1. gallium nitride (GaN) (space group P63mc, No. 186), (10-10) cleavage with Cu occupying interstitial sites on the fracture plane, wurtzite, 1.51 Cu atoms/nm² (1 per 4 primitive surface cells), charge-neutral supercell, cleaved across an interlayer spacing of 1.84 Å, both faces terminated by Ga and N, Cu at the relaxed surface after cleavage: DFT-r2SCAN Bader charge of Cu 0.21 e, shortest Cu-N distance 1.899 Å, height of Cu above the outermost host atom 1.36 Å, magnetic moment of Cu 0.26 μB
2. bare Cu(111), surface Cu atom (bonded to 9 Cu, and to Cl of the adsorbate; 0.1 Å above the adsorbate-free surface's top heavy atom) beside intact adsorbed CH3Cl, coverage 1.14 per nm²: r²SCAN on r²SCAN+rVV10 geometries Bader charge of Cu (ground state) 0.09 e, Bader charge of Cu (with the core hole, counting its charge) 0.59 e
3. titanium nitride (TiN) (space group Fm-3m, No. 225), decohesion at a (100) layer of copper atoms substituting for titanium, areal density of Cu 2.79 per nm² (1 every 4 planar primitive cells), neutral cell, future cleavage plane between layers 2.12 Å apart with Ti and N outermost on each face, Cu sheet in the bulk before fracture: DFT-r2SCAN Bader charge of Cu 0.78 e, shortest Cu-N distance 2.167 Å, expansion normal to the sheet 0.03 Å
4. Rh-Al compound RhAl (space group Pm-3m, No. 221), vacancy-mediated copper diffusion, occupying the Rh lattice site, associated with a missing Rh atom: DFT-r2SCAN Bader charge of Cu (in the lowest state) -0.81 e, magnetic moment of Cu (in the lowest state) 0 μB, relaxation volume (in the lowest state) -4.2 Å³, shortest Cu-Al distance (in the lowest state) 2.57 Å, shortest Cu-Rh distance (in the lowest state) 2.94 Å